Calculated properties

AlPS4 (P-42c) was studied in HSE06, where its theoretical energy band gap equals 3.7 eV.
Within r2SCAN, ScTaW2C4 (Pnma) is found to have a shear modulus G of 230 GPa and an elastic modulus (E) of 557 GPa.
Fe2CoRu (F-43m) was studied in r2SCAN, where its atomic volume equals 12 Å3/atom.
LiRhZnSn (F-43m) was studied in r2SCAN, where its ΔEf equals -0.5 eV atom⁻¹.
CuAlGe2P4 (Pc) was studied in r2SCAN, where its theoretical smallest direct gap equals 1.20 eV.
potassium mercury cadmium telluride (K2HgCd2Te4) (Ibam) was studied in r2SCAN, where its net spin moment equals 0.0 μB per atom.
Within r²SCAN+rVV10, La22EuThCu24Bi32 (I-4) (remark: the magnetic order is undecided) is found to have a maximum magnetic moment on an individual atom of 6.81 Bohr magnetons, a spontaneous magnetization of 0.04 T and a min(E_non-FM) − EFM of 0.0 meV per magnetic atom.
Within r²SCAN+rVV10, Hf2ZrO5Se (P21/c) is found to have a theoretical density of 8.86 g/cm³, an energy relative to the most stable decomposition products of 32 meV/atom and an E_coh of 7.47 eV atom⁻¹.